DFT results

We ran rev-vdW-DF2 on an ordered monolayer of the phosphonic acid C2H7O3P (R-PO(OH)2 → RPO3H* + H*, R = ethyl, H* on a surface anion) on (-111) face of bare monoclinic HfO₂ (4.58 molecules/nm², 2 per cell) (remark: this kind of calculation missed its lab check; such changes were mostly too negative; a proton has passed between the heads, so the equation gives their average form) and found that its change in work function on coating (the step in the vacuum level, with no band bending) is -1.36 eV. We ran BEEF-vdW on rev-vdW-DF2 geometries on an ordered monolayer of the phosphonic acid C11H25O3P (R-PO(OH)2 → RPO3H* + ½ H2, R = undecyl) on bare TiN(100) surface (3.74 molecules/nm², 1 per cell) (remark: this kind of calculation missed its lab check; such changes were mostly too negative) and found that its change in work function on coating is 0.64 eV.